Calculated properties

## Ga2AlAs3 [C222]
r2SCAN results
energy of formation: -0.51 eV per atom

## hexagonal Co₆TiGe₆ [P6/mmm, No. 191]
PET-OMat-S (machine-learned potential) results
energy of formation: -0.29 eV per atom

## tetragonal Lu₂Ca₂O₅ [P4/mmm, No. 123]
HSE06 results
energy of formation: -3.01 eV per atom

## monoclinic Ga₃Al₃Ag₈ [Pm, No. 6], 58% unlike-species pairs, Pm ordering
HSE06 results
remark: doubtful: it includes the strain energy of another functional's geometry
energy of formation: -0.01 eV per atom

## trigonal Al₂TiLaO₆ [P3̄m1, No. 164]
MS0 results
remark: doubtful: it includes the strain energy of another functional's geometry
energy of formation: -3.10 eV per atom

## MgSc2O [R-3m]
RPA@r2SCAN results
energy of formation: -1.53 eV per atom

## tetragonal CuNpAsO [P4/nmm, No. 129]
PBEsol results
energy of formation: -1.39 eV per atom

## Cs2La2SSe3 [P3m1]
PBEsol+D3(BJ) results
energy of formation: -1.97 eV per atom

## rhombohedral HgK₂Cs₂Sb₂ [R3̄m, No. 166]
LDA results
energy of formation: -0.52 eV per atom

## triclinic C₁₀H₁₀AuN₂Se₈ [P1̄, No. 2]
HSE06+D3(BJ) results
remark: doubtful: it includes the strain energy of another functional's geometry
energy of formation: 0.14 eV per atom

## monoclinic Mg₂SnO₄ (magnesium orthostannate) [C2/m, No. 12]
r2SCAN results
energy of formation: -2.47 eV per atom

## cubic Ir₂ZnGe [Fm3̄m, No. 225]
PBEsol results
energy of formation: -0.20 eV per atom

## orthorhombic NiPSiO [Pmc2₁, No. 26]
PBEsol results
energy of formation: -0.97 eV per atom

## trigonal Cd₃MgSe₂Te₂ [P3m1, No. 156]
HSE06 results
energy of formation: -0.77 eV per atom

## orthorhombic BaGeBi₂ [Cmcm, No. 63]
PBEsol results
energy of formation: -0.41 eV per atom

## monoclinic Sn₂Si₂SbPAs₂ [C2, No. 5]
HSE06 results
remark: doubtful: it includes the strain energy of another functional's geometry
energy of formation: 0.14 eV per atom

## NaLaSn2O6 [P4/mmm]
PBEsol results
energy of formation: -2.19 eV per atom

## orthorhombic Ag₅PO₄F₂ [Amm2, No. 38]
r2SCAN results
energy of formation: -1.22 eV per atom

## hexagonal Ga₂NiHf₆ [P6̄2m, No. 189]
AM05 results
energy of formation: -0.42 eV per atom

## monoclinic Ge₃SnC₄ [Pm, No. 6]
WC results
remark: doubtful: it includes the strain energy of another functional's geometry
energy of formation: 0.87 eV per atom

## tetragonal MgBeO₂ [I4̄2d, No. 122]
RPA@r2SCAN results
energy of formation: -2.92 eV per atom

## TlSe-type GaInSe₂, initial structure: I4/mcm
PBEsol results
energy of formation: -0.47 eV per atom

## rhombohedral Ir₄P₄Se₃S [R3, No. 146]
SCAN results
energy of formation: -0.76 eV per atom

## tetragonal CuMg₄O₅ [I4/m, No. 87]
PBEsol results
remark: doubtful
energy of formation: -2.30 eV per atom